Compound & Case & Theory & Remark & Result \\
\hline
unsupported (-111) nanosheet comprising 6 cationic layers of m-ZrO$_{2}$ (P21/c) & bare, doped with 2 Sm for Zr and 1 O vacancy per 44 Å² cell, dopants in the middle layers & r²SCAN+rVV10 & not checked against measurements & E$_{sol}$(Sm), bixbyite Sm$_{2}$O$_{3}$ consumed, monoclinic ZrO$_{2}$ released 0.715 eV per Sm; magnitude of the dopant-induced change in the vacuum potential step across the slab 0.51 eV \\
a free-standing (-111) film of 6 cation layers cut from monoclinic (P21/c) HfO2 & bare, doped with 2 Sm for Hf and 1 O vacancy per 44 Å² cell, dopants in the second cation layer & PBEsol on r²SCAN+rVV10 geometries & not checked against measurements; includes a move of the O vacancy to the surface & E$_{sol}$(Sm), bixbyite Sm$_{2}$O$_{3}$ consumed, monoclinic HfO$_{2}$ released 0.355 eV per Sm; change in the vacuum level difference across the slab relative to the undoped slab (surface closer to the dopants minus surface farther away) -0.23 eV \\